Computed values

When HfIn4Se6Ti (space group Pm, no. 6) is calculated with rev-vdW-DF2, the enthalpy of mixing ΔH_mix from the P21/m end members In2TiSe3 and In2HfSe3 is 2.692 meV atom⁻¹.